Calculations on H in an interstitial position (H(i)) in cubic gallium(III) phosphide (q = +1) with r²SCAN (remark: such values missed their lab check, which had only other elements) yield an initial-state P 2p binding-energy shift from the perfect crystal (one atom 1.4 Å from the defect's centre) of 0.90 eV, an initial-state Ga 2p binding-energy shift from the perfect crystal (one atom 1.9 Å from the defect's centre) of 0.93 eV, an initial-state Ga 2p binding-energy shift from the perfect crystal (mean over 3 atoms 3.0 Å from the defect's centre) of 0.31 eV, an initial-state P 2p binding-energy shift from the perfect crystal (mean over 3 atoms 3.1 Å from the defect's centre) of 0.48 eV, an initial-state P 2p binding-energy shift from the perfect crystal (mean over 6 atoms 4.0 Å from the defect's centre) of 0.30 eV and an initial-state Ga 2p binding-energy shift from the perfect crystal (mean over 3 atoms 4.1 Å from the defect's centre) of 0.34 eV.